Relaxed structures from a DFT study of Mn substituting for Ti at the (101) twin boundary in C54 TiSi2

They can include metastable forms and reference structures, such as a clean host or a free molecule. Learned potentials proposed many of the starting structures, and made any amorphous part.

A bicrystal and its third vector (MnSi112Ti55, net moment 1.9 μB), relaxed in r2SCAN:
168
Lattice="8.228 4.885 0 -8.228 4.885 0 0 0 28.9051" pbc="T T T"
Si 2.458 2.669 0
Ti -3.068 2.872 0
Si -0.409 2.874 0
Si -6.572 5.11 0
Si 1.657 5.111 0
Si -3.704 5.316 0
Ti -1.045 5.314 0
Si 4.524 5.316 0
Ti 7.183 5.314 0
Si 2.459 7.554 0
Ti -3.068 7.756 0
Si -0.408 7.758 0
Ti 1.039 1.699 1.983
Ti -5.152 4.142 1.985
Si 0.29 4.139 2.041
Ti 3.076 4.142 1.984
Si -4.403 6.582 2.041
Ti 1.039 6.585 1.984
Si 3.826 6.582 2.042
Si 0.289 9.024 2.042
Si -1.757 1.708 2.07
Si -2.355 4.15 2.071
Si 5.873 4.15 2.07
Si -1.757 6.593 2.07
Si -0.306 0.541 4.136
Si -3.805 2.983 4.136
Ti -1.029 2.981 4.136
Si 1.76 2.954 4.101
Si 4.422 2.984 4.136
Si -5.872 5.397 4.102
Ti -3.084 5.424 4.136
Si -0.307 5.426 4.136
Si 2.356 5.397 4.102
Ti 5.145 5.424 4.136
Si 1.76 7.838 4.103
Ti -1.029 7.866 4.135
Si -2.36 1.82 6.213
Si 0.313 1.801 6.206
Si -4.425 4.244 6.204
Ti 1.028 4.242 6.183
Si 3.803 4.244 6.204
Si -1.751 4.261 6.213
Si 6.478 4.261 6.213
Ti -5.141 6.685 6.183
Si -2.361 6.704 6.212
Si 0.311 6.687 6.203
Ti 3.087 6.685 6.182
Ti 1.029 9.128 6.184
Ti -1.027 0.643 8.302
Ti -3.087 3.085 8.298
Si -0.31 3.083 8.277
Si 2.361 3.074 8.267
Ti 5.143 3.087 8.301
Si -6.472 5.512 8.274
Si -3.801 5.524 8.27
Ti -1.024 5.529 8.299
Si 1.752 5.512 8.267
Si 4.427 5.526 8.274
Si -0.309 7.97 8.273
Si 2.361 7.956 8.271
Si 0.311 4.345 10.342
Ti 3.087 4.344 10.35
Si -4.422 6.784 10.34
Ti 1.026 6.79 10.34
Si 3.81 6.79 10.333
Si 0.307 9.235 10.342
Si -1.761 1.934 10.379
Ti 1.043 1.908 10.361
Ti -5.139 4.355 10.352
Si -2.355 4.375 10.373
Si 5.877 4.376 10.382
Si -1.756 6.817 10.375
Si -0.275 0.755 12.428
Si -3.838 3.198 12.431
Si 1.745 3.207 12.399
Si 4.402 3.186 12.417
Si -0.301 5.643 12.427
Si 2.352 5.633 12.401
Si -5.873 5.657 12.438
Si 1.771 8.081 12.392
Ti -1.038 3.196 12.491
Ti -3.078 5.634 12.481
Ti 5.128 5.619 12.501
Ti -1.04 8.082 12.496
Si 0.454 2.025 14.452
Mn 3.076 2.054 14.452
Si -2.465 2.233 14.452
Si 3.667 4.433 14.453
Ti -7.185 4.469 14.452
Si -4.521 4.513 14.453
Ti 1.028 4.477 14.452
Si -1.683 4.67 14.452
Si 6.567 4.674 14.452
Si 0.416 6.909 14.452
Ti 3.064 6.923 14.452
Si -2.489 7.115 14.452
Ti -1.037 3.196 16.414
Ti -3.078 5.634 16.423
Ti 5.128 5.619 16.404
Ti -1.039 8.082 16.408
Si -0.275 0.754 16.476
Si -3.837 3.198 16.473
Si 1.745 3.208 16.505
Si 4.403 3.186 16.488
Si -0.302 5.643 16.477
Si 2.353 5.634 16.504
Si -5.872 5.658 16.467
Si 1.77 8.081 16.512
Si -1.761 1.933 18.525
Ti 1.043 1.909 18.543
Si -2.355 4.375 18.532
Si 5.877 4.376 18.522
Si -1.756 6.817 18.53
Si 0.311 4.346 18.563
Ti 3.087 4.345 18.555
Ti -5.14 4.356 18.553
Si -4.423 6.785 18.565
Ti 1.026 6.791 18.564
Si 3.81 6.79 18.572
Si 0.306 9.236 18.562
Ti -1.028 0.643 20.602
Ti -3.086 3.085 20.606
Si -0.309 3.083 20.628
Si 2.362 3.075 20.638
Ti 5.144 3.087 20.604
Si -6.473 5.513 20.631
Si -3.801 5.524 20.635
Ti -1.024 5.529 20.606
Si 1.751 5.512 20.638
Si 4.427 5.526 20.63
Si -0.309 7.97 20.631
Si 2.362 7.957 20.634
Si -2.361 1.819 22.692
Si 0.313 1.802 22.699
Si -4.425 4.244 22.702
Ti 1.028 4.243 22.722
Si 3.803 4.244 22.701
Si -1.751 4.261 22.692
Si 6.478 4.261 22.692
Ti -5.141 6.685 22.722
Si -2.362 6.704 22.692
Si 0.311 6.687 22.702
Ti 3.087 6.686 22.723
Ti 1.029 9.129 22.721
Si -0.306 0.541 24.769
Si -3.805 2.983 24.769
Ti -1.029 2.981 24.769
Si 1.76 2.955 24.804
Si 4.422 2.984 24.769
Si -5.872 5.397 24.803
Ti -3.084 5.424 24.769
Si -0.307 5.425 24.769
Si 2.356 5.398 24.804
Ti 5.145 5.424 24.768
Si 1.76 7.839 24.803
Ti -1.029 7.866 24.77
Si -1.756 1.708 26.835
Si -2.356 4.15 26.834
Si 5.872 4.15 26.834
Si -1.756 6.593 26.835
Ti 1.039 1.699 26.922
Ti -5.152 4.142 26.92
Si 0.29 4.139 26.864
Ti 3.076 4.142 26.921
Si -4.403 6.582 26.864
Ti 1.039 6.585 26.921
Si 3.826 6.582 26.864
Si 0.29 9.024 26.863

A bicrystal and its third vector (MnSi56Ti27, net moment 1.6 μB), relaxed in r2SCAN:
84
Lattice="8.228 0 0.0001 0 4.885 0 0.0005 0.0001 28.8155" pbc="T T T"
Si 1.66 0.215 0.002
Si 4.527 0.425 0.002
Ti 7.184 0.423 0.001
Si 2.459 2.659 0.001
Ti 5.162 2.865 0.001
Si 7.82 2.867 0.001
Ti 1.039 1.693 1.979
Si 3.828 1.69 2.039
Si 0.291 4.133 2.039
Ti 3.08 4.135 1.981
Si 6.472 1.703 2.068
Si 5.876 4.145 2.069
Si 2.356 0.509 4.097
Ti 5.148 0.535 4.132
Si 7.926 0.536 4.131
Si 1.763 2.951 4.096
Si 4.423 2.979 4.131
Ti 7.2 2.977 4.131
Si 0.313 1.799 6.198
Ti 3.088 1.798 6.176
Si 5.869 1.816 6.206
Ti 1.03 4.24 6.178
Si 3.805 4.241 6.196
Si 6.479 4.257 6.206
Si 1.755 0.628 8.263
Si 4.43 0.636 8.26
Ti 7.204 0.64 8.294
Si 2.36 3.077 8.261
Ti 5.144 3.083 8.291
Si 7.921 3.081 8.265
Ti 1.039 1.905 10.346
Si 3.812 1.901 10.317
Si 0.308 4.347 10.328
Ti 3.09 4.351 10.348
Si 6.469 1.93 10.365
Si 5.878 4.374 10.365
Si 2.35 0.784 12.417
Si 7.944 0.763 12.402
Si 1.759 3.219 12.371
Si 4.382 3.19 12.401
Ti 5.121 0.736 12.474
Ti 7.188 3.201 12.482
Si 0.465 2.036 14.409
Mn 3.075 2.083 14.409
Si 5.732 2.237 14.409
Ti 1.036 4.486 14.409
Si 3.654 4.498 14.41
Si 6.547 4.683 14.409
Ti 5.121 0.737 16.344
Ti 7.188 3.201 16.336
Si 2.35 0.785 16.401
Si 7.943 0.763 16.415
Si 1.759 3.22 16.448
Si 4.383 3.191 16.418
Ti 1.039 1.906 18.472
Si 3.811 1.902 18.502
Si 6.469 1.932 18.454
Si 0.308 4.348 18.49
Ti 3.09 4.353 18.471
Si 5.878 4.375 18.454
Ti 7.204 0.641 20.524
Ti 5.144 3.084 20.527
Si 1.755 0.629 20.556
Si 4.43 0.637 20.558
Si 2.36 3.078 20.557
Si 7.922 3.082 20.553
Si 0.313 1.8 22.62
Ti 3.088 1.799 22.642
Si 5.869 1.817 22.612
Ti 1.031 4.241 22.64
Si 3.805 4.241 22.622
Si 6.479 4.258 22.611
Si 2.356 0.51 24.722
Ti 5.148 0.535 24.686
Si 7.926 0.536 24.687
Si 1.763 2.952 24.722
Si 4.422 2.979 24.687
Ti 7.2 2.977 24.687
Si 6.472 1.703 26.75
Si 5.876 4.145 26.749
Ti 1.039 1.693 26.839
Si 3.829 1.691 26.779
Si 0.291 4.133 26.778
Ti 3.08 4.136 26.838
